Computed values

Compound & Symmetry & Method & Remark & Result \\
\hline
Ti$_{5}$GeSb$_{2}$ & I4/mcm & PET-OMat-S (machine-learned potential) & - & C$_{44}$ 43.71 GPa; isotropic Poisson ratio (VRH) 0.288; longitudinal acoustic velocity (polycrystalline average) 5.422 km s⁻¹; S-wave velocity of the polycrystalline material 2.958 km s⁻¹; Θ$_{D}$ (elastic) 376.7 K \\
W$_{4}$Ni$_{9}$ & R-3m & MEAM (force field) & doubtful: it relaxed to a cell whose proportions differ from the given one's by over 8% & C$_{44}$ 241.4 GPa; isotropic Poisson ratio (VRH) -0.121; longitudinal acoustic velocity (polycrystalline average) 7.874 km s⁻¹; S-wave velocity of the polycrystalline material 5.861 km s⁻¹; Θ$_{D}$ (elastic) 810.1 K \\
Rh$_{8}$Cu & I4/mmm & SevenNet-l3i5 (machine-learned potential) & - & C$_{44}$ 141.6 GPa; isotropic Poisson ratio (VRH) 0.326; longitudinal acoustic velocity (polycrystalline average) 5.640 km s⁻¹; S-wave velocity of the polycrystalline material 2.866 km s⁻¹; Θ$_{D}$ (elastic) 396.5 K \\
Y$_{2}$Pt$_{4}$InAl & P-3m1 & PET-MAD-S 1.6 (machine-learned potential) & - & C$_{44}$ 53.92 GPa; isotropic Poisson ratio (VRH) 0.332; longitudinal acoustic velocity (polycrystalline average) 3.967 km s⁻¹; S-wave velocity of the polycrystalline material 1.988 km s⁻¹; Θ$_{D}$ (elastic) 246.6 K \\
TiCuSb & I4/mmm & PET-OMAD-S (machine-learned potential) & - & C$_{44}$ 39.97 GPa; isotropic Poisson ratio (VRH) 0.297; longitudinal acoustic velocity (polycrystalline average) 4.918 km s⁻¹; S-wave velocity of the polycrystalline material 2.641 km s⁻¹; Θ$_{D}$ (elastic) 343.3 K \\
Fe$_{7}$Co$_{5}$PdNi & P4mm & MACE-MPA-0 (machine-learned potential) & - & C$_{44}$ 123.8 GPa; isotropic Poisson ratio (VRH) 0.321 \\
Y$_{2}$Sb$_{4}$O$_{8}$BrCl & I4/mmm & SevenNet-0 (machine-learned potential) & - & C$_{44}$ 12.58 GPa; maximum phonon frequency at Γ (simulation cell) 534.4 cm⁻¹; isotropic Poisson ratio (VRH) 0.303; longitudinal acoustic velocity (polycrystalline average) 4.198 km s⁻¹; S-wave velocity of the polycrystalline material 2.232 km s⁻¹; Θ$_{D}$ (elastic) 292.2 K \\
Nb$_{2}$RuCo$_{3}$ & P6$_{3}$/mmc & PET-OMat-S (machine-learned potential) & - & C$_{44}$ 69.74 GPa; isotropic Poisson ratio (VRH) 0.325; longitudinal acoustic velocity (polycrystalline average) 5.901 km s⁻¹; S-wave velocity of the polycrystalline material 3.003 km s⁻¹; Θ$_{D}$ (elastic) 422.1 K \\
Cs$_{2}$YbCl$_{4}$ & I4/mmm & PET-OMat-S (machine-learned potential) & - & C$_{44}$ 4.23 GPa; isotropic Poisson ratio (VRH) 0.328; longitudinal acoustic velocity (polycrystalline average) 2.507 km s⁻¹; S-wave velocity of the polycrystalline material 1.267 km s⁻¹; Θ$_{D}$ (elastic) 129.2 K \\
La$_{9}$Ga$_{4}$ & I4/m & SevenNet-l3i5 (machine-learned potential) & - & C$_{44}$ 8.00 GPa; isotropic Poisson ratio (VRH) 0.377; longitudinal acoustic velocity (polycrystalline average) 2.496 km s⁻¹; S-wave velocity of the polycrystalline material 1.110 km s⁻¹; Θ$_{D}$ (elastic) 118.6 K \\
RhNi$_{4}$Cu$_{4}$ & I4/mmm & PET-OMat-S (machine-learned potential) & - & C$_{44}$ 106.2 GPa; isotropic Poisson ratio (VRH) 0.325; longitudinal acoustic velocity (polycrystalline average) 5.329 km s⁻¹; S-wave velocity of the polycrystalline material 2.714 km s⁻¹; Θ$_{D}$ (elastic) 400.0 K \\
Mg2HgZnSe4 & I-42m & r²SCAN & - & C$_{44}$ 26.58 GPa; isotropic Poisson ratio (VRH) 0.341; longitudinal acoustic velocity (polycrystalline average) 3.952 km s⁻¹; S-wave velocity of the polycrystalline material 1.940 km s⁻¹; Θ$_{D}$ (elastic) 218.7 K \\
Nb$_{8}$Ru & I4/mmm & PET-OMat-S (machine-learned potential) & - & C$_{44}$ 24.50 GPa; isotropic Poisson ratio (VRH) 0.406; longitudinal acoustic velocity (polycrystalline average) 5.197 km s⁻¹; S-wave velocity of the polycrystalline material 2.070 km s⁻¹; Θ$_{D}$ (elastic) 267.6 K \\
Ca$_{4}$GeS$_{5}$ & I4 & PET-OMAD-S (machine-learned potential) & - & C$_{44}$ 26.62 GPa; isotropic Poisson ratio (VRH) 0.233; longitudinal acoustic velocity (polycrystalline average) 5.984 km s⁻¹; S-wave velocity of the polycrystalline material 3.529 km s⁻¹; Θ$_{D}$ (elastic) 415.6 K \\
V2RhPd2 & I4/mmm & PET-OMat-S (machine-learned potential) & - & C$_{44}$ 100.7 GPa; isotropic Poisson ratio (VRH) 0.310; longitudinal acoustic velocity (polycrystalline average) 5.520 km s⁻¹; S-wave velocity of the polycrystalline material 2.899 km s⁻¹; Θ$_{D}$ (elastic) 398.6 K \\
AuGeP2 & I-42d & PET-OMat-S (machine-learned potential) & - & C$_{44}$ 35.69 GPa; isotropic Poisson ratio (VRH) 0.357 \\